{"formula": "bare Cu(111)", "case": "ordered monolayer of the phosphonic acid C18H39O3P (R-PO(OH)2 → RPO3* + H2, R = octadecyl), 3.64 molecules per nm², 1 per cell", "xc": "rev-vdW-DF2", "remark": "this kind of calculation missed its lab check", "adlayer thickness from the outermost atom of the uncoated surface to that of the adsorbates, disregarding hydrogen [angstrom]": 17.4}